Within r2SCAN-D4//ωB97X-D3(BJ), the gas-phase dissociative ionization e⁻ + BH(OEt) → B(OEt)⁺ + H + 2 e⁻ (remark: not checked against measurements) is found to have a thermodynamic threshold (T = 0 K) of 11.08 eV.

Within r2SCAN-D4//ωB97X-D3(BJ), the gas-phase ion-pair formation e⁻ + CrO2H(OiPr) → CrO2H⁻ + OiPr⁺ (rearranged) + e⁻ (remark: not checked against measurements; the double hybrid and the other functionals disagree) is found to have a thermodynamic threshold (T = 0 K) of 6.83 eV.

the gas-phase reaction e + C₃F₃ → CF⁺ + CF₂C + 2e (parent molecule: trifluoropropargyl radical) was studied in CCSD(T)//ωB97X-D3(BJ) (remark: not checked against measurements), where its thermodynamic threshold (T = 0 K) equals 14.19 eV.

Within PBE0-D3(BJ)//ωB97X-D3(BJ), the gas-phase dissociative ionization e⁻ + HfCpCl2 → HfCl2 + Cp⁺ + 2 e⁻ (remark: not checked against measurements) is found to have a thermodynamic threshold (T = 0 K) of 12.93 eV.

the gas-phase dissociative electron attachment e⁻ + TaEtCl → TaCl⁻ + C2H5 was studied in ωB97M-V//ωB97X-D3(BJ) (remark: not checked against measurements; a ground state's spin is unsure), where its thermodynamic threshold (T = 0 K) equals 2.05 eV.

the gas-phase dissociative electron attachment e⁻ + BMe2(O2CH) → BMe2⁻ + O2CH was studied in r2SCAN-D4//ωB97X-D3(BJ) (remark: not checked against measurements), where its thermodynamic threshold (T = 0 K) equals 5.39 eV.

Within ωB97M-V//ωB97X-D3(BJ), ion-pair production in the gas phase (e + MoSF → MoS⁺ + F⁻ + e) (remark: not checked against measurements) is found to have a thermodynamic threshold (T = 0 K) of 9.66 eV.

Within ωB97M-V//ωB97X-D3(BJ), the gas-phase dissociative electron attachment e⁻ + Ti(NMe2)2 → Ti(NMe2) + NMe2⁻ (remark: not checked against measurements; a ground state's spin is unsure) is found to have a thermodynamic threshold (T = 0 K) of 2.99 eV.

the gas-phase dissociative ionization e⁻ + SnMeI → SnI⁺ + CH3 + 2 e⁻ was studied in CCSD(T)//ωB97X-D3(BJ) (remark: not checked against measurements), where its thermodynamic threshold (T = 0 K) equals 9.27 eV.

Within PBE0-D3(BJ)//ωB97X-D3(BJ), the gas-phase dissociative ionization e⁻ + CH3CF2CH3 → CH3CF2 + CH3⁺ + 2 e⁻ (parent molecule: 2,2-difluoropropane) is found to have a thermodynamic threshold (T = 0 K) of 13.89 eV.

Within PBE0-D3(BJ)//ωB97X-D3(BJ), the CHCl⁺ + H + 2e⁻ channel in electron ionization of gaseous CH₂Cl (remark: not checked against measurements) is found to have a thermodynamic threshold (T = 0 K) of 13.49 eV.

the OsS + S⁻ channel of DEA to gaseous OsS₂ was studied in B2GP-PLYP-D3(BJ)//ωB97X-D3(BJ) (remark: not checked against measurements), where its thermodynamic threshold (T = 0 K) equals 3.17 eV.

the gas-phase dissociative electron attachment e⁻ + Si(NHMe) → Si + NHMe⁻ was studied in PBE0-D3(BJ)//ωB97X-D3(BJ) (remark: not checked against measurements), where its thermodynamic threshold (T = 0 K) equals 3.83 eV.

Within ωB97M-V//ωB97X-D3(BJ), the gas-phase electron-impact dissociative ionization GeHCl + e⁻ → Cl⁺ + GeH + 2e⁻ (remark: not checked against measurements) is found to have a thermodynamic threshold (T = 0 K) of 17.02 eV.

the dipolar dissociation (DD) channel e + MoO₂HCl → O⁻ + [Mo(O)HCl]⁺ + e (gas phase, rearranged cation) was studied in CCSD(T)//ωB97X-D3(BJ) (remark: not checked against measurements; some of this molecule's thresholds have a large triples correction), where its thermodynamic threshold (T = 0 K) equals 13.69 eV.

the gas-phase dissociative ionization e⁻ + GaMe2(NSi2H6) → GaMe(NSi2H6) + CH3⁺ + 2 e⁻ was studied in ωB97M-V//ωB97X-D3(BJ) (remark: not checked against measurements), where its thermodynamic threshold (T = 0 K) equals 13.00 eV.